Crystal  Case  Functional  Remark  Result
AlN(10-10) surface terminated by one NH2 per top-layer Al and one H per top-layer N  reaction N-H* + AlBr3 → N-AlBr2* + HBr (first ligand exchange), 0.93 nm² cell  r2SCAN+rVV10  -  interatomic distance of the newly created Al-N bond in the reaction product 1.80 Å
(0001) surface of β-Si3N4 covered by 6.0 NH2 and 6.0 NH per nm²  reaction N-H* + AlEt3 → N-AlEt2* + C2H6 (first ligand exchange), 1.50 nm² cell  r2SCAN+rVV10  -  interatomic distance of the newly created Al-N bond in the reaction product 1.78 Å
amorphous Al2O3 with 7.2 OH per nm²  reaction OH* + FC6H4NH2 → C6H5FN* + H2O, 1.11 nm² cell  r2SCAN+rVV10  one patch of a glass that a learned potential made; the slab has a lower form  interatomic distance across the newly formed Al–N bond in the relaxed product 1.84 Å
adsorbate-free GaN(10-10)  reaction Al(CH3)3(g) → Al(CH3)2* + CH3* (dissociative adsorption; Al(CH3)2 goes to the N atom and CH3 to the Ga atom) at two bonded surface atoms (bare Ga and bare N), 1.32 nm² cell  r2SCAN+rVV10  -  interatomic distance of the newly created Al-N bond in the reaction product 1.84 Å; interatomic distance of the newly created C-Ga bond in the reaction product 1.97 Å